{"formula": "As-doped a-Ti0.33(Si,Ge)0.67/Si0.5Ge0.5 contact (sample 3, dopant on Ge site 3 in plane 3, with 3 Ge and 1 Si neighbors)", "xc": "HSE06 + spin-orbit coupling", "dopant segregation energy referenced to the bulk [eV]": -0.47, "ΔΦ_Bn [eV]": -0.847}
{"formula": "B dopant occupying Si site 2 in plane 2 of an amorphous Ti0.50Si0.50 contact to Si (1 Ti and 3 Si nearest neighbors, sample 16)", "xc": "HSE06 (our DFT code, unrelaxed, k points: 2)", "dopant segregation energy referenced to the bulk [eV]": -0.59, "ΔΦ_Bn [eV]": 0.227}
{"formula": "B_Si at the a-Co0.50Si0.50/Si contact (plane 3, site 1, 4 Si neighbours, sample 3)", "xc": "r²SCAN (VASP, relaxed)", "dopant segregation energy referenced to the bulk [eV]": -0.21, "ΔΦ_Bn [eV]": 0.510, "volume increase due to the dopant [Å^3]": -10.5}
{"formula": "sample 4 of the Si/amorphous Ti0.33Si0.67 junction with Ga in place of Si at site 1 of the film (neighbour shell of 4 Si)", "xc": "r²SCAN (our DFT code, on VASP's structure)", "dopant segregation energy referenced to the bulk [eV]": -0.88, "ΔΦ_Bn [eV]": 0.260}
{"formula": "Se dopant occupying Si site 2 in plane 1 of an amorphous Ti0.50Si0.50 contact to Si (2 Ti and 3 Si nearest neighbors, sample 13)", "xc": "r²SCAN (VASP, unrelaxed, k points: 4)", "dopant segregation energy referenced to the bulk [eV]": -1.53, "ΔΦ_Bn [eV]": -0.206}
{"formula": "Al-doped a-Ti0.50(Si,Ge)0.50/Si0.5Ge0.5 contact (sample 1, dopant on Ge site 3 in plane 4, with 2 Ge and 2 Si neighbors)", "xc": "HSE06 + spin-orbit coupling", "dopant segregation energy referenced to the bulk [eV]": -0.39, "ΔΦ_Bn [eV]": 0.877}
{"formula": "Sn for Si in plane 4 (site 1, with 4 Si as neighbours) at a contact of amorphous Hf0.50Si0.50 on Si, sample 2", "xc": "r²SCAN (our DFT code, on VASP's structure, spin orbit: False)", "dopant segregation energy referenced to the bulk [eV]": 0, "ΔΦ_Bn [eV]": 0.045}
{"formula": "interstitial P in the amorphous film of an a-Ti0.50Si0.50/Si contact (site 3, 4 Ti and 4 Si neighbors, sample 17)", "xc": "HSE06 + spin-orbit coupling", "dopant segregation energy referenced to the bulk [eV]": -0.84, "ΔΦ_Bn [eV]": 0.02}
{"formula": "Sb_Si at the a-Ti0.62(Si,Ge)0.38/Si0.5Ge0.5 contact (sample 3, plane 1, site 1, neighbors: 3 Ti, 2 Ge, 1 Si)", "xc": "r²SCAN (VASP, relaxed, k points: 4, spin orbit: False)", "dopant segregation energy referenced to the bulk [eV]": -1.39, "ΔΦ_Bn [eV]": -0.029, "volume increase due to the dopant [Å^3]": 7.92}
{"formula": "In_Si in the film at the a-Ti0.50Si0.50/Si interface (sample 3, site 1, neighbors: 4 Ti, 3 Si)", "xc": "r²SCAN (VASP, relaxed, k points: 4, spin orbit: False)", "dopant segregation energy referenced to the bulk [eV]": -0.75, "ΔΦ_Bn [eV]": 0.061, "volume increase due to the dopant [Å^3]": 6.71}
{"formula": "P for Si in plane 4 (site 2, with 1 Ge and 3 Si as neighbours) at a contact of amorphous Ti0.50(Si,Ge)0.50 on Si0.5Ge0.5, wide sample 3", "xc": "HSE06 (our DFT code, unrelaxed)", "dopant segregation energy referenced to the bulk [eV]": -0.86, "ΔΦ_Bn [eV]": -0.393}
{"formula": "As_Si at the a-Ti0.50Si0.50/Si contact (plane 3, site 4, 4 Si neighbours, sample 26)", "xc": "HSE06 + spin-orbit coupling", "dopant segregation energy referenced to the bulk [eV]": -0.41, "ΔΦ_Bn [eV]": -0.250}